{"formula": "RbAg3Te2", "sg": "P-1", "case": "no spin", "xc": "DFT (r2SCAN)", "density [g cm⁻³]": 6.33, "E_coh per atom [eV atom⁻¹]": 2.79}
{"formula": "triclinic B1 Be1 Li1 O3", "sg": "P-1, #2", "xc": "DFT (r2SCAN)", "density [g cm⁻³]": 2.46, "energy relative to competing phases [meV/atom]": 10, "E_coh per atom [eV atom⁻¹]": 6.04}
{"formula": "Er6Cu16Al7", "sg": "Fm-3m", "xc": "DFT (r2SCAN)", "density [g cm⁻³]": 8.15, "energy relative to competing phases [meV/atom]": -11, "DOS(EF) [per eV per atom]": 0.45}
{"formula": "Ag2CdBr4", "sg": "I-42m", "xc": "r2SCAN+rVV10", "density [g cm⁻³]": 5.08, "energy relative to competing phases [meV/atom]": 77, "E_coh per atom [eV atom⁻¹]": 2.56}
{"formula": "hemimorphite (Zn4Si2O7(OH)2·H2O)", "xc": "DFT (r2SCAN)", "density [g cm⁻³]": 3.48, "energy relative to competing phases [meV/atom]": 14, "E_coh per atom [eV atom⁻¹]": 4.51, "experimental value": "density 3.45 g/cm³ (hemimorphite, mineral specific gravity)"}
{"formula": "monoclinic B5 O9 Y1", "sg": "P21/c, #14", "xc": "DFT (r2SCAN)", "density [g cm⁻³]": 3.44, "energy relative to competing phases [meV/atom]": -4, "E_coh per atom [eV atom⁻¹]": 6.87}
{"formula": "tetragonal As1 Ni1 Rb1", "sg": "P4/nmm, #129", "xc": "DFT (r2SCAN)", "density [g cm⁻³]": 3.96, "energy relative to competing phases [meV/atom]": 40, "E_coh per atom [eV atom⁻¹]": 3.15, "DOS(EF) [per eV per atom]": 0.75}
{"formula": "NaH", "sg": "Fm-3m", "xc": "r2SCAN+rVV10", "density [g cm⁻³]": 1.46, "energy relative to competing phases [meV/atom]": -298, "E_coh per atom [eV atom⁻¹]": 2.03, "experimental value": "density 1.38 g/cm³ (rock salt, direct determination), cohesive energy 91.8 kcal/mol (298 K)"}
{"formula": "umangite (Cu3Se2)", "xc": "DFT-PBEsol", "density [g cm⁻³]": 6.90, "energy relative to competing phases [meV/atom]": -24, "DOS(EF) [per eV per atom]": 1.03, "experimental value": "density 6.604 g/cm³ (umangite, tetragonal, 298 K, natural mineral)"}
{"formula": "LiScSn2", "sg": "Cmcm", "xc": "DFT (r2SCAN)", "density [g cm⁻³]": 5.44, "energy relative to competing phases [meV/atom]": 267, "E_coh per atom [eV atom⁻¹]": 3.26, "DOS(EF) [per eV per atom]": 0.43}
{"formula": "orthorhombic Ga1 S5 Sb1 Sr2", "sg": "Pnma, #62", "xc": "r2SCAN+rVV10", "density [g cm⁻³]": 3.96, "energy relative to competing phases [meV/atom]": 20, "E_coh per atom [eV atom⁻¹]": 4.24}
{"formula": "rhombohedral As2 Be1 K4", "sg": "R-3m, #166", "xc": "r2SCAN+rVV10", "density [g cm⁻³]": 2.22, "energy relative to competing phases [meV/atom]": -48, "E_coh per atom [eV atom⁻¹]": 2.51}